Computed values

We ran HSE06 on RuNi2Cu (P-6m2) (-2.25% uniaxial strain along [1-100]) and found that its computed electronic band gap is 0.00 eV.
We ran LDA on Al1 B4 P4 Sb1 (I-4) and found that its computed electronic band gap is 1.03 eV.
We ran HSE06 on Nb1 Zr1 (P4/nmm) and found that its computed electronic band gap is 0.00 eV.
When Al1 As2 In2 N1 (I-4m2) is calculated with r2SCAN+rVV10, the computed electronic band gap is 0.00 eV.
We ran PBEsol+SOC on L21 MnFe₂Si (+1.6% (110) biaxial strain) and found that its computed electronic band gap is 0.00 eV.
We ran r2SCAN on Cu1 In1 Mg1 Ti1 (P4mm) and found that its computed electronic band gap is 0.00 eV.
We ran r2SCAN on Al1 Ca1 Pd2 (Pmmn) and found that its computed electronic band gap is 0.00 eV.
We ran HSE06 on Mg4 S2 Se3 Zn1 (Imm2) and found that its computed electronic band gap is 3.61 eV.
We ran HSE06 on SrAgGe3 (Fmm2) and found that its computed electronic band gap is 0.00 eV.
We ran evGW0@r2SCAN on AgC2N3 (Cmcm) and found that its computed electronic band gap is 4.69 eV.
We ran r2SCAN on In6P2As3Sb (P3m1) and found that its computed electronic band gap is 0.00 eV.
When CdZn2STe2 (I-4m2) (+1.5% uniaxial strain along [001]) is calculated with HSE06, the computed electronic band gap is 1.64 eV.
When Mo1 N6 Ti5 (P-3m1) is calculated with r2SCAN, the computed electronic band gap is 0.00 eV.
We ran r2SCAN+SOC on famatinite Cu₃SbS₄ (I-42m) (+1.6% (100) biaxial strain) and found that its computed electronic band gap is 0.00 eV. In the lab, unstrained Cu3SbS4 (famatinite, I-42m) shows a band gap of 0.74 eV (298 K).
We ran PBEsol on Ca2ThS4 (Cmmm) (-4.5% uniaxial strain along [001], other dimensions held) and found that its computed electronic band gap is 2.05 eV.
We ran DD-r2SCANH+SOC on Br6 Cd1 Si1 (R-3) and found that its computed electronic band gap is 2.79 eV.
We ran r2SCAN on Br1 Cl5 Cs2 Zr1 (Cm) and found that its computed electronic band gap is 3.70 eV.
When Br1 I2 Li2 Na1 (I4/mmm) is calculated with HSE06, the computed electronic band gap is 5.01 eV.
When Hf1 Se4 Sr2 (I4/mmm) (keeping the Ba₂HfSe₄ lattice) is calculated with HSE12, the computed electronic band gap is 1.35 eV.
When Ca1 O3 Sr2 (P-3m1) is calculated with GW (G₀W₀@HSE06), the computed electronic band gap is 5.71 eV.
We ran r2SCAN+rVV10 on 1T-HfS2 (P-3m1) and found that its computed electronic band gap is 1.35 eV. In the lab, it shows a band gap of 1.96 eV (indirect).
When CuInI4 (I-4) is calculated with N12 (remark: doubtful: it relaxed to a cell whose proportions differ from the given one's by over 8%), the computed electronic band gap is 1.72 eV.
We ran PBEsol0 on Pb3Cd2SeTe4 (R-3m) and found that its computed electronic band gap is 0.91 eV.
When 4H-zinc sulfide (under 2.5 GPa) is calculated with vdW-DF2, the computed electronic band gap is 1.75 eV. Measurements on ZnS (4H, P63mc) at ambient pressure find a band gap of 3.85 eV.